{"formula": "amorphous In-Ga-Zn-O (In:Ga:Zn = 1:3:2)", "case": "In atom (bonded to 5 O; 2.77 Å from the defect) at interstitial H (charge -1; as a hydroxyl; nearest metals Zn at 2.4 Å, In at 2.7 Å, Ga at 2.7 Å, Zn at 2.7 Å and In at 2.8 Å)", "xc": "HSE06 on r²SCAN geometries", "remark": "such values missed their lab check, which had only other elements; a learned potential made the glass; metals trap two of the electrons, and in HSE06 such forms are almost never as stable as charge +1; includes a lasting rearrangement of the glass", "¹¹⁵In nuclear quadrupole coupling constant (C_Q) [MHz]": 305}
{"formula": "amorphous In-Ga-Zn-O (In:Ga:Zn = 2:3:1)", "case": "In atom (bonded to 4 O at 2.05 to 2.07 Å), quenched, defect-free, sample ID 2", "xc": "r²SCAN with semicore states", "remark": "such values missed their lab check, which had only other elements; a learned potential made the glass", "¹¹⁵In nuclear quadrupole coupling constant (C_Q) [MHz]": -217}
{"formula": "isolated neutral Sr–Cs atom pair", "case": "lowest-lying state found, measured from the free-atom dissociation limit", "xc": "scalar-relativistic PBE0", "remark": "not checked against measurements", "interaction energy ΔE_int at 0.8 Å [eV]": 626.1, "interaction energy ΔE_int at 0.9 Å [eV]": 405.3, "interaction energy ΔE_int at 1 Å [eV]": 275.4, "interaction energy ΔE_int at 1.1 Å [eV]": 192.7, "interaction energy ΔE_int at 1.2 Å [eV]": 137.1, "interaction energy ΔE_int at 1.3 Å [eV]": 98.42}
{"formula": "Ti(C2H5)Cl3 adsorbed on Al-terminated γ-TiAl(110)", "xc": "rev-vdW-DF2", "remark": "this method missed its lab check", "ΔEf [Ti(s), CH4(g), HCl(g), H2(g) reference] [eV]": -4.58}
{"formula": "H interstitial in amorphous In-Ga-Zn-O (In:Ga:Zn = 3:1:2)", "case": "mean over samples", "xc": "HSE06 hybrid DFT", "remark": "a learned potential made the glass; not checked against measurements; the RPA puts such levels lower in energy; some of its traps are shallow in r2SCAN, and may ionise in a larger cell", "+1/-1 transition level depth below the conduction band edge, from the global-minimum site of each charge state [eV]": -0.84}
{"formula": "hybrid organosilica glass (SiCOH) with CH2 substituted for one in four bridging oxygens (simulation cell Si32C16O48H32)", "case": "reaction Si-O + NH3 → Si-NH2 + H-O of one molecule with one Si-O bond, single site chosen for a low-energy product: bond length 1.62 Å, Si under attack with 4 O neighbors, departing O with 2 Si neighbors and a bond angle of 131°", "xc": "transition-state theory on r²SCAN+rVV10", "remark": "not checked against measurements; the glass is a bond-switching model; no tunnelling or back reaction", "decadic logarithm of the kinetic prefactor in s⁻¹ with the zero-point vibrational term at 900 °C": 10.1}
{"formula": "interfacial O vacancy in the SiO2/Si(001) model 2", "case": "z = 0.2 Å into a-SiO2 (z = 0 at interface 1), bonding neighbors: 2 Si", "xc": "HSE06 hybrid DFT", "remark": "one site in one model", "total spin magnetic moment (q = +2) [μ_B]": 0.00, "d(Si–Si), shortest across the vacancy in the +2 charge state [Å]": 4.95}
{"formula": "amorphous In-Ga-Zn-O (In:Ga:Zn = 2:2:1)", "case": "O atom (bonded to 4 In at 2.11 to 2.28 Å), quenched, defect-free, sample ID 2", "xc": "r²SCAN with semicore states", "remark": "such values missed their lab check; a learned potential made the glass", "NQCC C_Q for ¹⁷O [MHz]": 1.83}
{"formula": "Mo/β-Mo2N(001) (single adatom, clean surface)", "xc": "r²SCAN+rVV10", "remark": "this method missed its lab check on barriers; the adatom is metastable, as it's lower once it enters or rearranges the surface; the slab's magnetism may be an artefact", "minimum activation energy for surface diffusion by hopping [eV]": 0.665}
{"formula": "Co_4 on clean Si(100)-p(2×2) with buckled dimers", "case": "lowest-energy 3D or upright configuration", "xc": "r²SCAN+rVV10", "remark": "may include a change of the surface itself; an atom lies within the surface", "minimum Co-Co interatomic distance in the cluster [Å]": 2.34, "shortest distance to a surface Si atom [Å]": 2.23, "cluster net spin magnetic moment from Hirshfeld analysis [μ_B]": 6.7, "E_adh, frozen free-cluster reference (positive = bound) [eV]": 9.27}
{"formula": "clean TiN(100)", "case": "reaction MoCl5 → MoCl4* + Cl* at a full inhibitor layer of trimethoxy(phenyl)silane (bound by SiPh(OMe)3 → SiC8H11O2* + CH3O*; 1.1 per nm²), cell footprint 1.78 nm²", "xc": "r²SCAN+rVV10", "remark": "its electronic state is in doubt", "QTAIM charge of the reacting Ti atom at the transition state [e]": 1.77, "QTAIM charge of the reacting Mo atom at the transition state [e]": 1.32, "QTAIM charge of the reacting Cl atom at the transition state [e]": -0.69}
{"formula": "amorphous Si3N4 (NH2: 4.3 nm⁻², NH: 4.3 nm⁻²)", "case": "N atom (bonded to 2 H and N, and to Si of the surface; donating an H bond to N) of intact adsorbed N2H4, adsorbate coverage of 0.86 per nm²", "xc": "PBEsol ΔSCF on r²SCAN+rVV10 geometries", "remark": "its lab check passed, but had no case like this; one small patch, and a learned potential made the glass; the surface is metastable, as it has a lower form", "N 1s XPS binding energy referred to the vacuum level of the surface before adsorption and calibrated to a single measured peak [eV]": 404.89, "N 1s CLS relative to the substrate component [eV]": 3.73}
{"formula": "Ru(0001) (clean surface)", "case": "reaction Ru(EtCp)(NC4H4) → C11H12NRu* + H* (by C-H scission; Ru(EtCp)(NC4H4) = (ethylcyclopentadienyl)(pyrrolyl)ruthenium) at a full inhibitor layer of butanethiol (bound by BuSH → C4H9S* + ½ H2; 5.7 per nm²), less one molecule per cell,, at a gas pressure of 10 Pa, in a 1.57 nm² simulation cell", "xc": "transition-state theory on optB88-vdW//r²SCAN+rVV10", "remark": "not checked against measurements; an unconfirmed saddle; with estimated vibrations", "Arrhenius activation energy Ea with the adsorbed state as initial state, T = 250 °C [eV]": 1.26, "log10 of the first-order rate constant for reaction of the adsorbed species, in s⁻¹, at 250 °C": 0.5, "lg(k_rev/s⁻¹), T = 250 °C": 4.8, "log10 of the reactive sticking coefficient at 250 °C": -10.1}
{"formula": "hydroxylated α-cristobalite SiO2(101) with 4.9 single silanols per nm²", "case": "reaction O-Hf(NEtMe)3* + O3 → O-Hf(NEtMe)2(NMeCHMe-OOOH)* (oxidant's insertion; following O-H* + Hf(NEtMe)4 → O-Hf(NEtMe)3* + HNEtMe; the grafted Hf is bonded to one O and one OH of the surface), cell cross-section 1.63 nm² parallel to the surface", "xc": "HSE06-D3(BJ)//r²SCAN+rVV10", "remark": "not checked against measurements; an electron probably moves on adsorption; its electronic state is in doubt; the surface has already gained unpaired spins", "E_ads of the unreacted molecule (negative = bound) [eV]": -1.32}
{"formula": "solution-phase reaction Br2 + InCl2(PH2)(H2O) → PH2Br + InBrCl2(H2O) (solvent: water)", "case": "1 M in pure H2O, no dissociation, no explicit solvent waters", "xc": "ωB97M-V/C-PCM//B3LYP-D4", "remark": "checked against only a few measurements", "ΔG_rxn at 25 °C [kJ/mol]": -174.6}
{"formula": "a free-standing (101) film of 8 cation layers cut from polar orthorhombic (Pca21) HfO2", "case": "polar axis c, with 2 × (F⁻ added on the positive face and O replaced by F on the negative face) per 36 Å² cell", "xc": "r²SCAN+rVV10", "remark": "not checked against measurements; it may have no barrier to the lower form; only metastable", "mean cation Bader charge QB in cation layer 7 from the positively polarised surface [e]": 2.65, "mean cation Bader charge QB in cation layer 8 from the positively polarised surface [e]": 2.62}
{"formula": "HF/a-InGaZnO4 (coverage 6.0 nm⁻², clean starting surface)", "case": "simulation cell with a 1.16 nm² cross-section parallel to the surface", "xc": "r²SCAN+rVV10", "remark": "a rebuilt layer, which a real surface needn't reach; one patch of a glass that a learned potential made", "shift of the vacuum level from the unmodified surface, relative to the potential deep in the slab [eV]": -0.83}
{"formula": "SiMe3(OMe) adsorbed on amorphous Al2O3 with 7.2 OH per nm²", "case": "intact molecule, surface coverage 0.90 nm^-2", "xc": "RPA+rSE@PBEsol//r²SCAN+rVV10", "remark": "not checked against measurements; one small patch, and a learned potential made the glass; the surface is metastable, as it has a lower form", "adsorption energy (negative if bound) [eV]": -1.16}
{"formula": "Gd-doped wurtzite AlN with Gd on 33.3% of cation sites", "case": "(0001) film, -1% epitaxial strain, one Al32Gd16N48 SQS supercell", "xc": "DFT-LDA", "remark": "the same calculation in r2SCAN+rVV10 missed its lab check", "high-frequency dielectric constant perpendicular to the c axis": 5.92, "εzz^∞ (z ∥ c)": 5.95}
{"formula": "isolated neutral Zn–Hg atom pair", "case": "lowest-lying state found, measured from the free-atom dissociation limit", "xc": "scalar-relativistic MP2", "remark": "not checked against measurements", "interaction energy ΔE_int at 1.4 Å [eV]": 34.41, "interaction energy ΔE_int at 1.5 Å [eV]": 22.38, "interaction energy ΔE_int at 1.6 Å [eV]": 14.59, "interaction energy ΔE_int at 1.8 Å [eV]": 6.227, "interaction energy ΔE_int at 2 Å [eV]": 2.648, "interaction energy ΔE_int at 2.2 Å [eV]": 1.106}
{"formula": "Mo(110) (clean surface)", "case": "Mo(CO)6 adsorbed on a full inhibitor layer of HCOOH (bound by HCOOH → CHO2* + ½ H2; 7.2 per nm²), less one molecule per cell,, cell footprint 1.54 nm²", "xc": "transition-state theory on r²SCAN+rVV10", "remark": "not checked against measurements; with estimated vibrations", "Arrhenius activation energy Ea,des for desorption of the intact molecule, T = 250 °C [eV]": 0.95, "log10 of the frequency factor for molecular desorption in s⁻¹ at 250 °C": 19.1, "log10 of the rate coefficient for molecular desorption in s⁻¹ at 150 °C": 7.7, "log10 of the rate coefficient for molecular desorption in s⁻¹ at 250 °C": 9.9, "log10 of the rate coefficient for molecular desorption in s⁻¹ at 350 °C": 11.4}
{"formula": "disordered RuO2 layer on Ru(0001), with 3.8 OH per nm² (a model of ruthenium's native oxide)", "case": "reaction Ru(tmm)(CO)3 → Ru(tmm)(CO)2* + CO (Ru(tmm)(CO)3 = tricarbonyl(trimethylenemethane)ruthenium) at a full inhibitor layer of (dimethylamino)trimethylsilane (bound by SiMe3(NMe2) + H* → SiC3H9* + C2H7N; 2.5 per nm²), less one molecule per cell,, at a gas pressure of 10 Pa, in a 1.57 nm² simulation cell", "xc": "transition-state theory on r²SCAN+rVV10", "remark": "not checked against measurements; from a constrained structure, not a true saddle; one patch of a glass that a learned potential made; the true top may be higher; with estimated vibrations", "log10(r_net / s⁻¹) per site at 150 °C, competing reactions neglected": -5.7, "log10(r_net / s⁻¹) per site at 250 °C, competing reactions neglected": -4.9, "log10(r_net / s⁻¹) per site at 350 °C, competing reactions neglected": -4.3}
{"formula": "monoclinic HfO2(001) on amorphous SiO2", "case": "O atom (bonded to 2 Si at 1.63 to 1.64 Å with an angle of 142°; 5.1 Å into the amorphous SiO2 from the interface) in a stack", "xc": "r²SCAN ΔSCF on HSE06 geometries", "remark": "atoms' shifts narrowly missed their lab check; one small model of the interface; includes this model's interface dipole", "O 1s XPS chemical shift from the mean line in the interior of the monoclinic HfO2 layer [eV]": 2.05}
{"formula": "a Ga dangling bond (backed by two As and one O) with Mg in place of the Ga near the interface of Al2O3 on Ga-terminated GaAs(001)", "case": "0.7 Å into the GaAs from interface 1, the upper cation-terminated (001) face of GaAs against Al2O3", "xc": "HISS", "remark": "one site in one model; the defect moves or rebonds away from this site; the same calculation in HSE06 missed its lab check", "energy of the +2/0 transition level relative to the valence-band edge of GaAs [eV]": 0.17}
{"formula": "bare RuAl(110)", "case": "C atom (bonded to 2 Ru and 2 Al of the surface) of reacted CF (split into C (on Al and Ru) and F (on Al and Ru)), coverage 1.00 per nm²", "xc": "RPBE ΔSCF on r²SCAN+rVV10 geometries", "remark": "not checked against measurements; other products may be lower", "ΔEB(C 1s) relative to C bound to 4 H in CH4(g), with the adsorbate-free work function φ added to the Fermi-referenced EB [eV]": -2.92}
{"formula": "elementary step SiClOCH(CH3)2* → SiOCH(CH3)2* + Cl* over the silicon-terminated (021) facet of C49-phase TiSi2 (axis convention a < c < b)", "xc": "harmonic transition-state theory on rev-vdW-DF2", "remark": "this method missed its lab check on barriers; the surface itself rearranges; the barrier may be too low, as DFT didn't follow the whole path", "log10(k1/s⁻¹), forward step, T = 200 °C": 9.8, "log10(k1/s⁻¹), forward step, T = 300 °C": 10.3, "log10(k1/s⁻¹), forward step, T = 400 °C": 10.6, "log₁₀(k_−1/s⁻¹), reverse step, per site with θ = 1 for each reacting adsorbate, T = 300 °C": 4.8}
{"formula": "gas-phase reaction HfCl3(O2CH) → HfHCl3 + CO2", "xc": "CCSD(T)//PBE0-D3(BJ)", "remark": "not checked against measurements", "ΔH‡ (298 K), one step [kJ/mol]": 185.2}
{"formula": "amorphous In-Ga oxide (In:Ga = 3:1)", "case": "In atom (bonded to 6 O; 3.72 Å from the defect) at interstitial H (charge +1; as a hydroxyl; nearest metals In at 2.6 Å, In at 2.6 Å, Ga at 2.8 Å, In at 2.8 Å and In at 3.2 Å)", "xc": "r2SCAN meta-GGA", "remark": "not checked against measurements; a learned potential made the glass; includes a lasting rearrangement of the glass; without the cell's charged background, about 0.2 eV higher per unit of positive charge; with the core hole its sign may differ", "initial-state In 1s core-level shift (CLS) from the mean In binding energy in the defect-free film [eV]": -0.01, "initial-state indium 1s core-electron binding energy minus that of the same atom without the defect [eV]": -0.13}
{"formula": "polar orthorhombic (Pca21) ZrO2 with Sr on 3.12% of the cation sites and compensating vacancies on 1.56% of the O sites", "case": "(111) film at -1% biaxial strain, one quasi-random Zr31SrO63 cell, uniform polarization reversal with the polar and spacer layers swapping roles", "xc": "r2SCAN meta-GGA", "remark": "the same calculation in r2SCAN+rVV10 missed its lab check; real films switch at far lower fields", "intrinsic coercive field from max. dE/dP along the path, forward switching [MV/cm]": 8.3, "intrinsic Ec from the steepest slope of the path (backward) [MV/cm]": 5.5}
{"formula": "m-ZrO2 (010) slab in vacuum (P21/c, 3 cation layers)", "case": "clean slab", "xc": "r²SCAN+rVV10", "remark": "not checked against measurements; it may have no barrier to the lower form; only metastable; the k-mesh can miss a band edge", "VBM depth below the mean vacuum level of the two faces [eV]": 7.70, "electron affinity averaged over both surfaces [eV]": 3.58, "computed electronic band gap (counting any surface states) [eV]": 4.13}
{"formula": "otherwise H-terminated 4H-SiC(0001) with bilayer steps", "case": "reaction SiH2(g) + CH3* → CH2(SiH3)* (insertion in a surface bond) at a surface C atom at a step's edge, H bonded to a neighbouring C, A = 2.62 nm² per cell", "xc": "rev-vdW-DF2//r²SCAN+rVV10", "remark": "not checked against measurements; a structure isn't fully relaxed", "E_ads of the unreacted molecule (negative = bound) [eV]": -0.73, "overall reaction energy, from the separated reactants to the product [eV]": -2.22}
{"formula": "SrSnO3 (perovskite)", "case": "P21/c film in (111) orientation, strained +2% along both in-plane directions, a ≤ b ≤ c in the pseudocubic basis", "xc": "PBEsol on r²SCAN+rVV10 geometries", "remark": "not checked against measurements", "mean O Born charge Z* parallel to a [e]": -2.28, "mean Born charge of oxygen in the b direction [e]": -2.28, "avg. O Born effective charge (BEC, cc component) [e]": -2.27}